First-principles data

[r²SCAN+rVV10] a-SiO2 with a surface OH coverage of 4.1 per nm², reaction Co(CO)3(NO) → Co(CO)2(NO)* + CO at a full inhibitor layer of (dimethylamino)trimethylsilane (bound by SiMe3(NMe2) + H* → SiC3H9* + C2H7N; 2.8 per nm²), 1.45 nm² supercell (remark: one patch of a glass that a learned potential made; the slab has a lower form): Co–O distance between the reacting atoms in the transition state = 2.74 Å, Co–C distance between the reacting atoms in the transition state = 3.52 Å
[transition-state theory on optB88-vdW//r²SCAN+rVV10] bare Ru(0001), reaction Hf(NMe2)4 → C8H23HfN4* + H* (by C-H scission; Hf(NMe2)4 = tetrakis(dimethylamido)hafnium) at a full inhibitor layer of 1-octanethiol (bound by OctSH → C8H17S* + ½ H2; 5.7 per nm²), less one molecule per cell,, 1.57 nm² cell, gas at 10 Pa (remark: not checked against measurements; from a constrained structure, not a true saddle; the final products' energy is unknown; the reference layer relaxed to a lower form; with estimated vibrations): lg(r_net / s⁻¹) per site, competing pathways excluded, T = 150 °C = -36.1, lg(r_net / s⁻¹) per site, competing pathways excluded, T = 250 °C = -30.5, lg(r_net / s⁻¹) per site, competing pathways excluded, T = 350 °C = -26.6
[transition-state theory on r²SCAN+rVV10] a-HfO2 with a surface OH coverage of 6.7 per nm², reaction O-H* + Hf(NMe2)4 → O-Hf(NMe2)3* + HNMe2 (Hf(NMe2)4 = tetrakis(dimethylamido)hafnium) at a full inhibitor layer of HCOOH (bound by HCOOH + OH* → CHO2* + H2O; 6.7 per nm²), less one molecule per cell,, 1.19 nm² supercell, gas pressure 10 Pa (remark: not checked against measurements; a lower path may exist; an unconfirmed saddle; one patch of a glass that a learned potential made; other bonds change too; the inhibitors move aside, over an unknown barrier; with estimated vibrations): lg(r_net / s⁻¹) per site, competing pathways excluded, T = 150 °C = 4.1, lg(r_net / s⁻¹) per site, competing pathways excluded, T = 250 °C = 3.1, lg(r_net / s⁻¹) per site, competing pathways excluded, T = 350 °C = 1.6
[rev-vdW-DF2//r²SCAN+rVV10] clean (110) facet of W, reaction Hf(NMe2)4 → Hf(NMe2)3* + NMe2* (Hf(NMe2)4 = tetrakis(dimethylamido)hafnium) at a full inhibitor layer of aniline (bound by aniline → C6H6N* + ½ H2; 2.7 per nm²), less one molecule per cell,, 1.48 nm² supercell (remark: not checked against measurements): reaction energy with the products still adsorbed, referenced to the separated reactants = 0.12 eV
[optB88-vdW//r²SCAN+rVV10] clean TiN(100), reaction Si2Cl6 → Si(SiCl3)Cl2* + Cl* at a full inhibitor layer of aniline (bound by aniline → C6H6N* + ½ H2; 4.5 per nm²), less one molecule per cell,, 1.78 nm² supercell (remark: not checked against measurements): reaction energy with the products still adsorbed, referenced to the separated reactants = -1.66 eV
[transition-state theory on r²SCAN+rVV10] clean (111) facet of Cu, reaction HfCl4 → HfCl3* + Cl* at a full inhibitor layer of thiophene (bound by thiophene → C4H3S* + ½ H2; 4.7 per nm²), 1.48 nm² supercell, gas pressure 10 Pa (remark: not checked against measurements; the inhibitors move aside, over an unknown barrier; with estimated vibrations): activation energy for reaction out of the adsorbed state from the Arrhenius equation at 250 °C = 1.29 eV, log10 of the pre-exponential factor for the reaction from the adsorbed state in s⁻¹ at 250 °C = 13.1, log10 of the rate constant from the adsorbed state in s⁻¹ at 250 °C = 0.6, common logarithm of the rate coefficient for the reverse process (per second) at 250 °C = 11.1, log10 of the gross forward rate per site in s⁻¹ at 250 °C, not corrected for the reverse reaction = -7.4